First-principles data

Crystal & Theory & Remark & Result & experimental value \\
\hline
GaSb (110) (F4̄3m) deposited on ZnTe (110) (F4̄3m) & HSE & - & valence offset (film less substrate) 0.77 eV & the interface of GaSb with ZnTe: valence band offset = 0.34 eV (in size, crystalline ZnTe on GaSb(110), photoemission) \\
ZnSiAs₂ (110) (I4̄2d) deposited on AlP (110) (F4̄3m) & r²SCAN+rVV10 & not checked against measurements & valence offset (film less substrate) 0.94 eV; conduction offset (film less substrate) 0.38 eV & - \\
P-3m1 TiS2(0001) on P63/mmc InSe(0001) & r²SCAN+rVV10 with HSE06 band edges & - & valence offset (film less substrate) -0.31 eV; conduction offset (film less substrate) -0.82 eV & - \\
MgSc₂S₄ (110) (Fd3̄m) deposited on Ga₂AsP (112) (P4̄m2) [zincblende (110)] & r²SCAN+rVV10 with HSE06 band edges & - & valence offset (film less substrate) -1.91 eV; conduction offset (film less substrate) -1.06 eV & - \\
P3m1 CuScS2(11-20) on Pmn21 Cu2MgSiS4(110) & r²SCAN+rVV10 with HSE06 band edges & - & valence offset (film less substrate) 0.15 eV; conduction offset (film less substrate) -1.11 eV & - \\
NbBO₄ (100) (I4₁/amd) deposited on AlInN₂ (010) (Pmc2₁) [wurtzite (10-10)] & r²SCAN+rVV10 with HSE06 band edges & - & valence offset (film less substrate) -1.64 eV; conduction offset (film less substrate) 0.15 eV & - \\
GaSe (0001) (P6̄m2) deposited on WS₂ (0001) (P6₃/mmc) & r²SCAN+rVV10 with HSE06 band edges & - & valence offset (film less substrate) 0.03 eV; conduction offset (film less substrate) 0.31 eV & - \\
AgScO₂ (011̄2) (R3̄m) deposited on LiF (100) (Fm3̄m) & r²SCAN+rVV10 with HSE06 band edges & - & valence offset (film less substrate) 4.17 eV; conduction offset (film less substrate) -4.16 eV & - \\
CaO₂ (001) (I4/mmm) deposited on GaP (110) (F4̄3m) & r²SCAN+rVV10 with HSE06 band edges & - & valence offset (film less substrate) -1.18 eV; conduction offset (film less substrate) 1.72 eV & - \\
Immm Li2PdO2(011) on Ibam SiSe2(100) & r²SCAN+rVV10 with HSE06 band edges & - & valence offset (film less substrate) 1.00 eV; conduction offset (film less substrate) 1.59 eV & - \\
Bi₂GeTe₄ (0001) (R3̄m) deposited on BaO₂ (001) (I4/mmm) & r²SCAN+rVV10 with HSE06 band edges & - & valence offset (film less substrate) 0.59 eV & - \\
Pnma GdGaO3(100) on Ia-3 Gd2O3(110) & r²SCAN+rVV10 with HSE06 band edges & 4f levels left out & valence offset (film less substrate) -0.75 eV; conduction offset (film less substrate) -0.31 eV & - \\
Te (101̄0) (P3₁21) deposited on ZnGeAs₂ (100) (I4̄2d) & r²SCAN+rVV10 with HSE06 band edges & - & valence offset (film less substrate) -0.07 eV; conduction offset (film less substrate) -0.68 eV & - \\
SrNb₂O₆ (010) (P2₁/c) deposited on Cu₃VSe₄ (110) (P4̄3m) & r²SCAN+rVV10 with HSE06 band edges & - & valence offset (film less substrate) -3.26 eV; conduction offset (film less substrate) -0.45 eV & - \\
Cu₂O (110) (Pn3̄m) deposited on MgO (100) (Fm3̄m) & r²SCAN+rVV10 with HSE06 band edges & - & valence offset (film less substrate) 1.78 eV; conduction offset (film less substrate) -2.96 eV & - \\
B₆As (101̄1) (R3̄m) deposited on LuTaO₄ (010) (P2/c) & r²SCAN+rVV10 with HSE06 band edges & - & valence offset (film less substrate) 2.83 eV; conduction offset (film less substrate) 0.52 eV & - \\
B₄C (010) (Cm) deposited on ScPdSb (110) (F4̄3m) & r²SCAN+rVV10 with HSE06 band edges & - & valence offset (film less substrate) -1.67 eV; conduction offset (film less substrate) 1.71 eV & - \\
Ge (110) (Fd3̄m) deposited on ZnSe (110) (F4̄3m) & r²SCAN+rVV10 with dielectric-dependent hybrid r²SCAN band edges & - & valence offset (film less substrate) 1.74 eV & the interface of Ge with ZnSe: valence band offset = 1.44 eV (in size, synchrotron-radiation photoemission) \\
MgGeP₂ (110) (I4̄2d) deposited on CuAlSe₂ (110) (I4̄2d), fit 3 & r²SCAN+rVV10 & this method missed its lab check & valence offset (film less substrate) -0.51 eV; conduction offset (film less substrate) -0.35 eV & - \\
SrHBr (001) (P4/nmm) deposited on NaMgAs (001) (P4/nmm) & r²SCAN+rVV10 with HSE06 band edges & - & valence offset (film less substrate) -2.88 eV; conduction offset (film less substrate) 0.14 eV & - \\
SrO₂ (001) (I4/mmm) deposited on GaAs (100) (F4̄3m) & r²SCAN+rVV10 with HSE06 band edges & - & valence offset (film less substrate) -2.50 eV; conduction offset (film less substrate) 0.90 eV & - \\
RbAlF₄ (001) (P4/mbm) deposited on 4H SiC (112̄0) & r²SCAN+rVV10 with HSE06 band edges & - & valence offset (film less substrate) -1.68 eV; conduction offset (film less substrate) 4.84 eV & - \\
InGaSb₂ (112) (P4̄m2) [zincblende (110)] deposited on Sc₂S₃ (001) (Fddd) & r²SCAN+rVV10 with HSE06 band edges & - & valence offset (film less substrate) 1.44 eV; conduction offset (film less substrate) -0.38 eV & - \\
CuInS₂ (110) (I4̄2d) deposited on BeTe (110) (F4̄3m) & HSE & - & valence offset (film less substrate) -0.52 eV & - \\